Simulation summary

Compound; Space group; Functional; Result
La2Ni8SiGe; Immm; GGA-PBEsol; "DOS near EF (about ±0.4 eV) 0.628 states/eV per atom; Voigt–Reuss–Hill shear modulus 58.41 GPa; Young's modulus (Voigt–Reuss–Hill average) 155.2 GPa; largest normal-mode wavenumber at the simulation cell's Brillouin-zone center 358.1 cm^-1; alloy formation enthalpy from the Cmmm parent compounds LaNi4Si and LaNi4Ge 0.081 meV per atom; Voigt-Reuss-Hill Poisson ratio ν_VRH 0.329"
ZrTa5; P2/m; HSE; DOS near EF (about ±0.4 eV) 1.115 states/eV per atom
WNbTe4; Amm2; r2SCAN+rVV10; DOS near EF (about ±0.4 eV) 0.463 states/eV per atom
Ir10NiPt; I4/mmm; MS-B86bl; DOS near EF (about ±0.4 eV) 1.036 states/eV per atom
Ti2TaAlC2; P3m1; HSE03; DOS near EF (about ±0.4 eV) 0.276 states/eV per atom
ScHfP2; C2/m; vdW-DF3-opt2; DOS near EF (about ±0.4 eV) 0.345 states/eV per atom
MnAl4; Im-3m; HSE; "DOS near EF (about ±0.4 eV) 0.234 states/eV per atom; largest normal-mode wavenumber at the simulation cell's Brillouin-zone center 416.4 cm^-1; maximum atom-resolved spin moment 2.859 μB"
MgNbPt2; Cmmm; GGA-PBEsol; "DOS near EF (about ±0.4 eV) 0.418 states/eV per atom; largest normal-mode wavenumber at the simulation cell's Brillouin-zone center 321.4 cm^-1"